Computed values

Rb2Se2 (P-62m) was studied in r2SCAN+rVV10, where its formation enthalpy equals -1.10 eV/atom.

Within r²SCAN, Zr2NbC (P6_3/mmc) is found to have a mass per unit volume of 6.83 g/cm3, an energy relative to the most stable decomposition products of 200 meV per atom and a density of states at the Fermi level of 0.56 per eV per atom.